| crystal | space group | method | result |
|---|---|---|---|
| Y2Ru2CP2 | C2/m | r2SCAN | electric field gradient V_zz at Y 3.28 ×10²¹ V/m²; electric field gradient asymmetry η at the yttrium nucleus 0.61; electric field gradient V_zz at Ru -3.45 ×10²¹ V/m²; electric field gradient asymmetry η at the ruthenium nucleus 0.38; absolute value of the nuclear quadrupole coupling constant of ruthenium 38.4 MHz; highest ν_NQR(Ru) 11.2 MHz |
| Sr2HfTcO6 | Fm-3m | r2SCAN | electric field gradient V_zz at Sr -0.017 ×10²¹ V/m²; electric field gradient asymmetry η at the strontium nucleus 0.00; absolute value of the nuclear quadrupole coupling constant of strontium 0.124 MHz; highest ν_NQR(Sr) 0.021 MHz; electric field gradient V_zz at Hf -0.36 ×10²¹ V/m²; electric field gradient asymmetry η at the hafnium nucleus 0.00 |
| Ba2YFe3O8 | P4/mmm | r2SCAN+U | electric field gradient V_zz at Ba 6.19 ×10²¹ V/m²; electric field gradient asymmetry η at the barium nucleus 0.00; absolute value of the nuclear quadrupole coupling constant of barium 35.3 MHz; highest ν_NQR(Ba) 17.7 MHz; electric field gradient V_zz at Y -0.102 ×10²¹ V/m²; electric field gradient asymmetry η at the yttrium nucleus 0.00 |
| C₇H₉NO₃ | P2₁/c, #14 | r2SCAN+rVV10 | electric field gradient V_zz at N 1.14 ×10²¹ V/m²; electric field gradient asymmetry η at the nitrogen nucleus 0.42; absolute value of the nuclear quadrupole coupling constant of nitrogen 0.562 MHz; highest ν_NQR(N) 0.480 MHz |
| PtSb | P2₁/m, #11 | r2SCAN | electric field gradient V_zz at Sb -6.73 ×10²¹ V/m²; electric field gradient asymmetry η at the antimony nucleus 0.52; absolute value of the nuclear quadrupole coupling constant of antimony 88.4 MHz; highest ν_NQR(Sb) 25.3 MHz |
| Hf₆RuSn₂ | P-62m, #189 | r2SCAN | electric field gradient V_zz at Ru 17.8 ×10²¹ V/m²; electric field gradient asymmetry η at the ruthenium nucleus 0.00; absolute value of the nuclear quadrupole coupling constant of ruthenium 198 MHz; highest ν_NQR(Ru) 59.5 MHz; electric field gradient V_zz at Sn 16.4 ×10²¹ V/m²; electric field gradient asymmetry η at the tin nucleus 0.00 |
| InAsO4·H2O | P-1 | r2SCAN | electric field gradient V_zz at In 4.26 ×10²¹ V/m²; electric field gradient asymmetry η at the indium nucleus 0.51; absolute value of the nuclear quadrupole coupling constant of indium 79.5 MHz; highest ν_NQR(In) 13.0 MHz; electric field gradient V_zz at As 4.34 ×10²¹ V/m²; electric field gradient asymmetry η at the arsenic nucleus 0.69 |
| BiCuTe₂ | Pnma, #62 | r2SCAN+rVV10 | electric field gradient V_zz at Bi -26.3 ×10²¹ V/m²; electric field gradient asymmetry η at the bismuth nucleus 0.33; absolute value of the nuclear quadrupole coupling constant of bismuth 268 MHz; highest ν_NQR(Bi) 44.3 MHz; electric field gradient V_zz at Cu -0.52 ×10²¹ V/m²; electric field gradient asymmetry η at the copper nucleus 0.49 |
| YScAs | I4/mmm, #139 | r2SCAN | electric field gradient V_zz at Y -3.69 ×10²¹ V/m²; electric field gradient asymmetry η at the yttrium nucleus 0.00; electric field gradient V_zz at Sc -2.33 ×10²¹ V/m²; electric field gradient asymmetry η at the scandium nucleus 0.57; absolute value of the nuclear quadrupole coupling constant of scandium 12.4 MHz; highest ν_NQR(Sc) 2.56 MHz |
| CsLiRuF₆ | P312, #149 | r2SCAN | electric field gradient V_zz at F 13.0 ×10²¹ V/m²; electric field gradient asymmetry η at the fluorine nucleus 0.25 |
| Sc₆CN₂ | C2/m, #12 | r2SCAN | electric field gradient V_zz at C 0.78 ×10²¹ V/m²; electric field gradient asymmetry η at the carbon nucleus 0.34; electric field gradient V_zz at N 0.78 ×10²¹ V/m²; electric field gradient asymmetry η at the nitrogen nucleus 0.49; absolute value of the nuclear quadrupole coupling constant of nitrogen 0.387 MHz; highest ν_NQR(N) 0.337 MHz |
| MnSeO₄ | Pnma, #62 | r2SCAN+U | electric field gradient V_zz at Mn 5.19 ×10²¹ V/m²; electric field gradient asymmetry η at the manganese nucleus 0.94; absolute value of the nuclear quadrupole coupling constant of manganese 41.4 MHz; highest ν_NQR(Mn) 11.1 MHz; electric field gradient V_zz at Se 1.89 ×10²¹ V/m²; electric field gradient asymmetry η at the selenium nucleus 0.17 |
| HfCuGa | P6₃/mmc, #194 | r2SCAN | electric field gradient V_zz at Hf -25.0 ×10²¹ V/m²; electric field gradient asymmetry η at the hafnium nucleus 0.00; absolute value of the nuclear quadrupole coupling constant of hafnium 2036 MHz; highest ν_NQR(Hf) 436 MHz; electric field gradient V_zz at Cu 2.26 ×10²¹ V/m²; electric field gradient asymmetry η at the copper nucleus 0.00 |
| ScHfGa₆ | P4/mmm, #123 | r2SCAN | electric field gradient V_zz at Sc 0.59 ×10²¹ V/m²; electric field gradient asymmetry η at the scandium nucleus 0.00; absolute value of the nuclear quadrupole coupling constant of scandium 3.15 MHz; highest ν_NQR(Sc) 0.675 MHz; electric field gradient V_zz at Hf -3.35 ×10²¹ V/m²; electric field gradient asymmetry η at the hafnium nucleus 0.00 |
| KLi6ZrO6 | R-3m | r2SCAN | electric field gradient V_zz at O 1.20 ×10²¹ V/m²; electric field gradient asymmetry η at the oxygen nucleus 0.32; absolute value of the nuclear quadrupole coupling constant of oxygen 0.740 MHz; highest ν_NQR(O) 0.218 MHz |
| K3AgMgCl6 | R-3m | r2SCAN+rVV10 | electric field gradient V_zz at Mg -0.046 ×10²¹ V/m²; electric field gradient asymmetry η at the magnesium nucleus 0.00; absolute value of the nuclear quadrupole coupling constant of magnesium 0.219 MHz; highest ν_NQR(Mg) 0.066 MHz; electric field gradient V_zz at Cl -2.46 ×10²¹ V/m²; electric field gradient asymmetry η at the chlorine nucleus 0.11 |